Calculated properties

isolated Sn adatom on Cu(100) | r2SCAN+rVV10 | nearest-neighbour distance to Cu at the saddle point for the most facile hop: 2.47 Å | Δz from the clean surface's topmost atom, at the saddle point of the hop with the lowest activation energy: 2.00 Å | net Bader charge at the saddle point of the lowest-energy hopping path: 0.31 e | magnitude of the Hirshfeld atomic spin population N↑ − N↓ of the adatom at the easiest hop's saddle point: 0.00 μ_B